Calculated properties

At the r2SCAN level, Y(Sc) in Sc3Al (P6_3/mmc) (8.33% Y) shows a D(E) averaged from about 0.4 eV below to about 0.4 eV above EF of 1.224 states/eV per atom.
According to PBE, body-centered tetragonal indium metal has a D(E) averaged from about 0.4 eV below to about 0.4 eV above EF of 0.425 states/eV per atom.
At the PBE level, Pb substituting for Ti in Ti2SeS (Imm2) (1 in 16) shows a D(E) averaged from about 0.4 eV below to about 0.4 eV above EF of 0.501 states/eV per atom.
At the r2SCAN level, NbMoC2 (P-3m1) shows a D(E) averaged from about 0.4 eV below to about 0.4 eV above EF of 0.590 states/eV per atom.
According to PBEsol, ZrTiN2 (R-3m) has a D(E) averaged from about 0.4 eV below to about 0.4 eV above EF of 0.361 states/eV per atom.
According to vdW-DF-cx, CuGaAl4O8 (F-43m) has a D(E) averaged from about 0.4 eV below to about 0.4 eV above EF of 0.055 states/eV per atom.
According to PBEsol, Pt(Ni) (8-fold site) in Ti3Ni4 (R-3) (12.5% Pt) has a D(E) averaged from about 0.4 eV below to about 0.4 eV above EF of 0.921 states/eV per atom.
At the LDA level, Ga3NPAs (P3m1) shows a D(E) averaged from about 0.4 eV below to about 0.4 eV above EF of 0.078 states/eV per atom.
According to PBEsol, copper iron diselenide (CuFeSe2) (P-42m) has a D(E) averaged from about 0.4 eV below to about 0.4 eV above EF of 0.399 states/eV per atom and a largest local magnetic moment (spin contribution) of 2.780 Bohr magnetons.
According to PBEsol, Pt(Ru) (site 3 of 5) in ReRu (P3m1) (6.67% Pt) has a D(E) averaged from about 0.4 eV below to about 0.4 eV above EF of 0.763 states/eV per atom.
At the PBE level, Ge(Sn) in α-elemental tin (1 in 32) shows a D(E) averaged from about 0.4 eV below to about 0.4 eV above EF of 0.103 states/eV per atom.
At the PBEsol level, lithium indium ditelluride (LiInTe2) (P4/mmm) (remark: doubtful) shows a D(E) averaged from about 0.4 eV below to about 0.4 eV above EF of 0.467 states/eV per atom.